| Compound | Symmetry | System | Method | Remark | Result |
|---|---|---|---|---|---|
| zinc-blende InP | F-43m | vacancy of P, charge -1, atom: P with 4 In at 2.55 to 2.59 Å, 4.2 Å from the defect | DFT (r2SCAN) | the vacancy's electrons may be shared out unevenly | Bader charge of P (ground state) -0.83 e; change in the Bader charge of P (from the perfect crystal) -0.01 e |
| β-Si₃N₄ | - | (P_Si + P_Si) complex, charge 0, atom: P with 4 N at 1.54 to 1.70 Å, part of the defect | DFT (r2SCAN) | - | Bader charge of P (ground state) 3.44 e |